## WSi2 in I4/mmm, W on Si's site
r2SCAN + dilute-defect thermodynamics with r2SCAN vibrations results
remark: not checked against measurements; may not be converged with the cell's size
log10 c_eq (per lattice site) at 400 °C, stoichiometric composition: -34.7
log10 of the equilibrium defect concentration per lattice site at 400 °C with 0.2 at.% excess Si: -53.1
log10 of the equilibrium defect concentration per lattice site at 400 °C with 0.2 at.% excess W: -2.7